DFT results

amorphous In-Ga-Zn oxide (In:Ga:Zn = 1:1:2), metal with a share of the trapped electrons at interstitial H (charge -1; with two electrons trapped on metals); r2SCAN ΔSCF (remark: not checked against measurements; a learned potential made the glass; some sites may ionize in a larger cell; some sites aren't minima in HSE06; most sites include a lasting rearrangement of the glass; most sites are probably less stable than at charge +1); Ga 2p binding energy shift scatter (1σ, 8 sites where the selected atom is Ga) 0.10 eV
amorphous Ga-Zn oxide (Ga:Zn = 5:1), nearest metal to an H on metal at an O vacancy holding one H (charge +1); HSE06 ΔSCF on r2SCAN geometries (remark: not checked against measurements; a learned potential made the glass; some sites include a lasting rearrangement of the glass); Ga 2p binding energy shift scatter (1σ, 24 sites where the selected atom is Ga) 0.32 eV